crystal; symmetry; functional; lowest ω_opt(Γ) (< 0 if imaginary) [1/cm]
Pb₃Hf₂SnO₉; No. 123; SevenNet-l3i5 (machine-learned potential); -103.2